Simulation summary

According to RPBE on r²SCAN geometries, Ta-site vacancy in a-Ni50Ta50 (site-averaged) (remark: not checked against measurements; a learned potential made the glass; only 2 sites gave a value; sites were chosen for an easy hop of the host's atom) has a barrier for a neighbouring Ta atom to hop in of 0.22 eV. According to r2SCAN, a vacancy of Ta in amorphous Ta40W35Si25 (mean over sites) (remark: not checked against measurements; a learned potential made the glass; only 2 sites gave a value; sites were chosen for an easy hop of the host's atom) has a barrier for a neighbouring Ta atom to hop in of 0.94 eV. At the RPBE on r²SCAN geometries level, Ta-site vacancy in a-TaB2 (site-averaged) (remark: not checked against measurements; a learned potential made the glass; sites were chosen for an easy hop of the host's atom) shows a barrier for a neighbouring Ta atom to hop in of 1.83 eV. At the PBEsol on r²SCAN geometries level, Ta-site vacancy in a-Ta75Si25 (site-averaged) (remark: not checked against measurements; a learned potential made the glass; sites were chosen for an easy hop of the host's atom) shows a barrier for a neighbouring Ta atom to hop in of 0.40 eV. According to r2SCAN, Ta-site vacancy in a-TaC (site-averaged) (remark: not checked against measurements; a learned potential made the glass; sites were chosen for an easy hop of the host's atom) has a barrier for a neighbouring Ta atom to hop in of 1.42 eV.